{"compound": "diamond cubic Si", "space_group": "Fd-3m", "system": "In on Si's site next to interstitial Fe, charge 0, spin 3/2, about C2v symmetry, nucleus: Si with 4 Si at 2.35 to 2.36 Å, 4.57 Å from the atom with the most spin, mean of 2 alike", "method": "r²SCAN on HSE06 geometries", "remark": "the isotropic part lacks core polarization", "Si-29 contact hyperfine constant [MHz]": -3.92, "silicon-29 dipolar hyperfine coupling constant (A∥ − A_iso)/2 [MHz]": -0.36}
{"compound": "β-silicon nitride", "space_group": "No. 176", "system": "silicon-site vacancy (V_Si), charge -3, spin 1/2, about Cs symmetry, nucleus: Si with 4 N at 1.65 to 1.78 Å, part of the defect, 1.65 Å from the atom with the most spin", "method": "HSE06", "remark": "the isotropic part lacks core polarization", "Si-29 contact hyperfine constant [MHz]": 30.2, "silicon-29 dipolar hyperfine coupling constant (A∥ − A_iso)/2 [MHz]": -2.01}
{"compound": "4H-silicon carbide", "system": "oxygen–nitrogen complex (O_C–N_C), 4H polytype, charge 0, spin 1/2, on the hexagonal site of C and the quasi-cubic site of C, about Cs symmetry, nucleus: Si with 4 C at 1.87 to 1.90 Å, 3.1 Å from the atom with the most spin, mean of 2 alike", "method": "HSE06", "remark": "this charge is never the stable one; the isotropic part lacks core polarization", "Si-29 contact hyperfine constant [MHz]": -38.0, "silicon-29 dipolar hyperfine coupling constant (A∥ − A_iso)/2 [MHz]": -0.70}